First-principles data

wurtzite GaN in P63mc, vacancy of Ga next to interstitial F, charge -1, spin 1/2, about C1 symmetry, nucleus: Ga with 4 N at 1.91 to 1.96 Å, 1.91 Å from the atom with the most spin by PBEsol on HSE06 geometries -> e²qQ/h for ⁶⁹Ga 13.7 MHz, spin density integrated over the atom's Voronoi cell -0.002 electrons
4H-silicon carbide, Ni atom occupying a C lattice site, 4H polytype, C k site, charge state +2, off-site Ni resembling an interstitial-vacancy pair, free-carrier scattering neglected, directionally averaged by r2SCAN + T-matrix and Boltzmann transport (remark: this method missed its lab check on dopants that give free carriers; the defect's scattering is probably a little low; rough, as it's largely extrapolated to long waves) -> phonon thermal conductivity at 300 K and a defect density of 1 × 10²¹ cm⁻³ 49.4 W m⁻¹ K⁻¹
As dangling bond backed by one As atom, one Ga atom and one In atom near the Al2O3 interface with the As-terminated (001) face of In0.5Ga0.5As, 1.4 Å into the In0.5Ga0.5As from interface 2, the lower As-terminated (001) face of In0.5Ga0.5As against Al2O3, total charge +1, reaction: As-H + H on an anion → bare As + H2 by DFT (r2SCAN) (remark: one path at one site in one model; the bonds that change differ from those named; only H's modes are counted; not checked against measurements) -> zero-point energy contribution to the forward reaction barrier for hydrogen (¹H) -0.141 eV, ΔE_ZPE‡ (forward, D) -0.100 eV, zero-point energy correction to the reverse barrier for hydrogen -0.022 eV, ZPVE correction to the reverse reaction barrier with D -0.015 eV, ZPE correction to the reaction energy (H) -0.120 eV, reaction-energy shift from zero-point motion for ²H -0.085 eV
α-cristobalite SiO2(101) surface with 4.9 single silanols/nm², etch step (*O)2HfF2 + HCl(g) → (*O)HfClF2···*OH (HCl adding across the Hf-O back bond; once the site has reacted with 1 HF; Hf in place of the reacting Si atom; the site also has a dative bond to *OH), 1.63 nm² surface cell by r2SCAN+rVV10 (remark: charges from the smooth valence density) -> partial charge (Bader) on the reacting hafnium at the transition state 2.71 e, partial charge (Bader) on the reacting oxygen at the transition state -1.45 e, partial charge (Bader) on the reacting chlorine at the transition state -0.52 e, partial charge (Bader) on the reacting hydrogen at the transition state 0.48 e